Q: What does r²SCAN+rVV10 give for the band of the N-H stretch of NH bonded to Hf and Si (one mode per cell) at the reacting site after the step N-H* + Hf(NEtMe)4 → N-Hf(NEtMe)3* + HNEtMe on (101)-oriented alpha-cristobalite SiO2 with 4.9 surface NH2 sites per nm² (1.6 nm² cell) (remark: one of several forms of this termination; the product may have lower forms)?
A: The average length of the stretching bonds is 1.019 Å and the bond-projected interatomic force constant in Cartesian coordinates is 39.8 eV/Å².

Task: estimate the rev-vdW-DF2 result for the band of the Si-H stretch of SiH2 bonded to two Si (the lower in wavenumber of 2 such; one mode per cell) at the reacting site before the step H* + H* → H2(g) (with both atoms from the first of two neighbouring top atoms that aren't dimerised (SiH-H and GeH-H); each site atom also has an outer H) on H-covered Si(001)-2×1 (2.4 nm² cell).
Answer: average length of the stretching bonds 1.505 Å